Computed values

HSE12 gives Mo substituting for vanadium (Mo_V) in V₆WSi (Pm3̄) (sublattice concentration 1/24) a DOS within ~0.4 eV of E_F of 0.484 states/eV per atom.